## PdP2 (Pa-3, No. 205), palladium-site silver (Ag_Pd), 12.5% Ag-doped
r²SCAN results
lattice constant a: 5.776 Å
average distance from the dopant site to its 6 nearest neighbors: 2.493 Å
relative change in volume per atom: 2.046 %

## Pb4SnSe4Te (Cm, No. 8), lead-site antimony (Sb_Pb) (site 2 of 4), on 1 of 12 sublattice sites
r²SCAN results
lattice constant a: 7.543 Å
b lattice parameter: 4.387 Å
lattice parameter c: 18.32 Å
average distance from the dopant site to its 6 nearest neighbors: 2.976 Å
relative change in volume per atom: -0.149 %